Calculated properties

B2GP-PLYP-D3(BJ)//ωB97X-D3(BJ) predicts that the polar dissociation of an isolated SiF₂Br₂ molecule to SiF₂Br⁺ and Br⁻ by electron impact (remark: not checked against measurements) has a thermochemical onset at 0 K of 9.16 eV.
PBE0-D3(BJ)//ωB97X-D3(BJ) gives the gas-phase dissociative electron attachment e⁻ + SiF3(OMe) → SiF3⁻ + OCH3 (remark: not checked against measurements) a thermochemical onset at 0 K of 2.79 eV.
B2GP-PLYP-D3(BJ)//ωB97X-D3(BJ) predicts that the gas-phase EI fragmentation pathway RhOF + e⁻ → RhO + F⁺ + 2e⁻ (remark: not checked against measurements) has a thermochemical onset at 0 K of 21.34 eV.
ωB97M-V//ωB97X-D3(BJ) gives the gas-phase dissociative ionization e⁻ + Hf(NMe2) → Hf⁺ + NMe2 + 2 e⁻ (remark: not checked against measurements; spin-contaminated; an atom's spin-orbit lowering may be too small) a thermochemical onset at 0 K of 10.33 eV.
PBE0-D3(BJ)//ωB97X-D3(BJ) predicts that the reaction CHF₂CF₂CH₂F(g) + e⁻ → CHF₂CF₂CH₂⁻(g, weakly bound fragment complex) + F(g) (parent molecule: 1,1,2,2,3-pentafluoropropane) (remark: not checked against measurements) has a thermochemical onset at 0 K of 2.61 eV.
ωB97M-V//ωB97X-D3(BJ) predicts that the gas-phase electron-impact dissociative ionization V(OH) + e⁻ → OH⁺ + V + 2e⁻ (remark: not checked against measurements; a ground state's spin is unsure) has a thermochemical onset at 0 K of 17.27 eV.
ωB97M-V//ωB97X-D3(BJ) gives the reaction B(NCO)₃(g) + e⁻ → B(NCO)₂⁻(g) + NCO(g) (remark: not checked against measurements) a thermochemical onset at 0 K of 4.43 eV.
ωB97M-V//ωB97X-D3(BJ) predicts that the polar dissociation of an isolated BBr₃(CO) molecule to BBr₃⁻ and CO⁺ by electron impact (remark: not checked against measurements) has a thermochemical onset at 0 K of 13.42 eV.
r2SCAN-D4//ωB97X-D3(BJ) gives the polar dissociation of an isolated NbFCl₄ molecule to NbFCl₃⁺ and Cl⁻ by electron impact (remark: not checked against measurements) a thermochemical onset at 0 K of 7.43 eV.
ωB97M-V//ωB97X-D3(BJ) gives Au⁻ formation from gaseous Au(PF₃) by electron attachment with loss of neutral PF₃ (remark: not checked against measurements) a thermochemical onset at 0 K of -1.25 eV.
r2SCAN-D4//ωB97X-D3(BJ) gives the gas-phase dissociative ionization e⁻ + AlH3(NEtMe2) → AlH3 + NEtMe2⁺ + 2 e⁻ (remark: not checked against measurements) a thermochemical onset at 0 K of 8.71 eV.
ωB97M-V//ωB97X-D3(BJ) gives the gas-phase ion-pair formation e⁻ + AsEt3 → AsEt2⁻ + C2H5⁺ + e⁻ (remark: not checked against measurements) a thermochemical onset at 0 K of 9.83 eV.